{"formula": "monoclinic Mo8W2Nb", "sg": "C2/m", "case": "biaxial ε_∥ = -1.2%, (001) plane", "xc": "r2SCAN", "longest distance from Nb to its first shell of neighbours [Å]": 2.784, "strain normal to the (001) plane [%]": 1.210}